DFT results

HfVGe (P4/nmm), (001) surface, 21.6 Å film
functional: DFT (r2SCAN)
vacuum work function: 2.80 eV

TaSn2PtSe8 (Pm, monoclinic), atomically thin sheet, 2 layers
functional: HSE06+D3(BJ)
vacuum work function: 5.30 eV

Sc2PtPdGa4, (010) film, about 8 Å thick (on the ordered crystal's own axes), with In for the outermost Ga
functional: hybrid DFT (HSE06)
vacuum work function: 4.39 eV

Sc4Ni2GaGe4(110) surface (C2/m, monoclinic), 3.8 Å film
functional: HSE12s
vacuum work function: 3.69 eV

Rh4PtAl5 (P4/mmm), (110) surface, 8.3 Å film
functional: hybrid DFT (HSE06)
vacuum work function: 4.75 eV

Rh3Sn(111) surface (Pm-3m, cubic), 9.0 Å film
functional: rev-vdW-DF2
vacuum work function: 4.94 eV

W2RuPt (I4/mmm), (100) surface, 3.9 Å film
functional: DFT-LDA
vacuum work function: 4.54 eV

EuRh2Ge2(100) surface (I4/mmm, tetragonal), 6.2 Å film
functional: hybrid DFT (HSE06)
vacuum work function: 4.02 eV